[PBE0-D3(BJ) on r2SCAN+rVV10 geometries] fluorinated silicate glass (SiOF) containing 7 at.% F (Si₃₆F₈O₆₈ cell), one Kr atom, at the minimum-energy site of one simulation cell, centre 3.3 Å from the closest atom of the guest-free glass, closest contact Kr···F = 3.32 Å (remark: not checked against measurements; the glass is a bond-switching model): energy of solution from the gas phase (negative if energetically favourable) = -0.29 eV
[PBE0-D3(BJ) on r2SCAN+rVV10 geometries] BPSG dielectric containing three boron and two phosphorus atoms per 14 silicon atoms (represented by Si₂₈B₆P₄O₇₅), one CO2 molecule, at the minimum-energy site of one simulation cell, centre 2.71 Å from the closest atom of the guest-free glass, closest contact C···O = 2.77 Å (remark: not checked against measurements; the glass is a bond-switching model): energy of solution from the gas phase (negative if energetically favourable) = -0.38 eV
[r2SCAN] cobalt monosilicide (CoSi) in P2₁3, one C atom captured by the Si monovacancy, C neighboring 7 Co, incl. Si vacancy formation, μ_C from CH₄ with H₂ as product, μ_Si from pure Si (remark: not checked against measurements): E_sol (no ZPE) = 5.41 eV, dissolution energy including zero-point vibrational energy = 4.80 eV
[RPBE on rescaled r2SCAN geometries] hafnium nitride (HfN) in Fm3̄m, one F atom captured by the Hf monovacancy, F coordinated by 3 Hf and 4 N, vacancy formation energy included, F from HF releasing H₂, removed Hf referenced to elemental Hf (remark: not checked against measurements): E_sol (no ZPE) = 2.96 eV, E_sol incl. r2SCAN ZPE = 2.93 eV
[optB86b-vdW on r2SCAN geometries] molybdenum phosphide (MoP) in P6̄m2, cobalt substituting for phosphorus, chemical potentials bounded by the elemental phases or spontaneous vacancy formation, competing compounds not considered (remark: not checked against measurements): solution energy of Co under Mo-rich conditions, relative to bulk Co = 1.67 eV, solution energy of Co under P-rich conditions, relative to bulk Co = 3.04 eV
[PBEsol on r2SCAN geometries] tantalum diboride (TaB₂) in P6/mmm, aluminum substituting for boron (remark: not checked against measurements): dissolution energy of Al with elemental bulk Al and B as reference states = 4.16 eV
[HSE06 on r2SCAN geometries] an extra Li atom in amorphous In2O3, charge +1, Fermi level at mid-gap, mean over cells' lowest sites (remark: not checked against measurements; a learned potential made the glass): solution energy referenced to the isolated Li atom = -5.24 eV
[r2SCAN+rVV10] hydrogenated amorphous silicon carbonitride (SiCN:H) with 21% H (modelled as Si46N32C26H28), one HF molecule, at one cell's lowest site, centred 2.22 Å from the nearest atom of the undisturbed glass, closest contact H to N 1.60 Å (remark: not checked against measurements; the glass is a bond-switching model; for the intact gas, which may also react with the glass): energy of solution from the gas phase (negative if energetically favourable) = -0.78 eV, solution-energy zero-point correction ΔE_ZPE = 0.06 eV